Calculated properties

- SrTiO$_{3}$ [R-3c]: hybrid DFT (HSE06) lattice constant a 5.512 Å, lattice constant c 13.50 Å, density 5.147 g/cm³, mean distance to the nearest neighbour 2.098 Å; vs measured: SrTiO3 (Pm-3m): density 5.12 g/cm³ (293 K)
- In3AsS3 [Cm]: DFT (r2SCAN) lowest optical phonon at the zone centre (negative if imaginary) 34.10 cm⁻¹
- TaMo$_{8}$ [I4/mmm]: r²SCAN+D3(BJ)-ATM density of states within about 0.2 eV of the Fermi level 0.482 states/eV per atom
- MgLaGe$_{2}$ [P4/mmm]: optB88-vdW energy of formation -0.50 eV/atom
- BaCN$_{2}$ [C2/m]: DFT (PBEsol) elastic Debye temperature 197.4 K
- ZrPdNiSn [F-43m]: HSEsol (remark: without LO-TO splitting) top optical phonon 185 cm-1
- PtPd2 [Cmcm], -1.5% uniaxial strain along [001]: EAM (force field) (remark: without LO-TO splitting) top optical phonon 211 cm-1
- La$_{3}$Fe$_{2}$Au$_{2}$ [C2/m]: DFT (r2SCAN) (remark: doubtful: a missing or small moment may come from starting with too little spin, or none) density of states within about 0.4 eV of the Fermi level 0.896 states/eV per atom
- LaZnGa$_{2}$ [R-3m]: hybrid DFT (HSE06) (remark: without LO-TO splitting) top optical phonon 201 cm-1
- VPtAl$_{2}$ [P4/mmm]: DFT-LDA energy of formation -0.62 eV/atom
- MgCdZnO$_{3}$ [P-3m1]: vdW-DF2 theoretical smallest direct gap 0.903 eV
- HfZr5N6 [P-6m2]: DFT (PBEsol) elastic constant C33 546.2 GPa, elastic constant C44 126.1 GPa, Poisson's ratio (Hill average) 0.251, longitudinal speed of sound in a polycrystal 7.523 km/s, transverse speed of sound in a polycrystal 4.340 km/s, elastic Debye temperature 631.6 K
- Nb5Cr [P4/mmm]: DFT (PBEsol) (remark: without LO-TO splitting) top optical phonon 249 cm-1
- Be4Se3O [P-43m]: r²SCAN+D4 lowest optical phonon at the zone centre (negative if imaginary) 154.8 cm⁻¹, mean electronic relative permittivity 5.516, long-wavelength refractive index (mean over directions) 2.349, birefringence (extraordinary less ordinary index) 0.000
- HfZrAu$_{2}$Al$_{2}$ [Amm2]: HSEsol (remark: doubtful: the cells may differ in a second way, such as a distortion that only some of them made, so their differences needn't come from the stated change) density of states within about 0.4 eV of the Fermi level 0.221 states/eV per atom
- B20 NiSi, (001) plane strained biaxially by -1%: AM05 density of states within about 0.2 eV of the Fermi level 0.322 states/eV per atom, energy relative to the unstrained cell 1.462 meV/atom, mean in-plane stress, positive in tension -1.784 GPa
- MoWGe$_{2}$Si$_{2}$ [C2/m]: PET-MAD-S 1.6 (machine-learned potential) shear modulus (Hill average) 157.2 GPa, Young's modulus (Hill average) 367.3 GPa, Poisson's ratio (Hill average) 0.168, longitudinal speed of sound in a polycrystal 6.471 km/s, transverse speed of sound in a polycrystal 4.086 km/s, elastic Debye temperature 553.5 K
- Sn$_{6}$SiGe$_{3}$ [R3m]: DFT (r2SCAN) volume 29.8 Å³/atom
- WNbS$_{3}$Te [P3m1]: rVV10 bulk modulus 54 GPa
- Ag$_{2}$WTe$_{4}$ [I-42m]: rVV10 (remark: without LO-TO splitting) top optical phonon 215 cm-1
- LaZr$_{2}$Ni [P4/mmm]: PBEsol+DMFT largest lasting moment of a d shell in the paramagnet 0.129 μB, largest instantaneous moment of a d shell 1.051 μB, mass enhancement of the quasiparticles 1.098
- Ga2Al2BAs5 [R3m], +1% biaxial strain in the (10-10) plane: r²SCAN+rVV10 theoretical band gap 0.36 eV
- Zr$_{2}$TiAu [P4/mmm], (100) plane strained biaxially by +1.6%: EAM (force field) energy relative to the unstrained cell 5.007 meV/atom, mean in-plane stress, positive in tension 2.398 GPa
- CrCuTe$_{4}$ [P2/m]: DFT (r2SCAN) volume 27.0 Å³/atom